{"formula": "Al3BaCu2", "sg": "P6/mmm", "case": "substitutional Li impurity at the Cu site (Li_Cu), 1 in 12", "xc": "DFT-r2SCAN", "substitution energy [eV]": 0.02}
{"formula": "C3HfZr2", "case": "(10-10) slab, about 11 Å thick ({211} on the underlying cubic axes), with Ge for the outermost C", "xc": "DFT-PBEsol", "average nearest-neighbor distance [Å]": 2.282, "vertical distance between the top and bottom atoms [Å]": 12.87, "nearest-neighbour separation between a substitutional atom and the host film [Å]": 2.807}
{"formula": "Ga3In2Sb5", "sg": "F222", "case": "substitutional Ge impurity at the Ga site (Ge_Ga) (site 2 of 2), 1 in 9", "xc": "DFT-HSE06", "substitution energy [eV]": 1.35}
{"formula": "ZrAuCu", "sg": "P-6m2", "case": "(11-20) surface, 13.4 Å film", "xc": "MS1", "remark": "doubtful: it includes the strain energy of another functional's geometry", "γ_surf [J m-2]": 1.97}
{"formula": "NbTi5C6", "sg": "P2/m", "case": "N substituting for C (site 2 of 4), 1 in 24", "xc": "HSEsol", "density of states within about 0.4 eV of the Fermi energy [states/eV per atom]": 0.171}
{"formula": "CS5Y5", "sg": "C2/m", "xc": "DFT-PBEsol", "density of states within about 0.4 eV of the Fermi energy [states/eV per atom]": 0.193}
{"formula": "(11-20) AlHf2Ni4Zn surface", "sg": "P-3m1", "case": "10.1 Å film", "xc": "DFT-PBEsol", "γ_surf [J m-2]": 2.18}
{"formula": "CoNi5", "sg": "P4/mmm", "xc": "PET-OMat-S (machine-learned potential)", "E_f [eV atom⁻¹]": 0.00}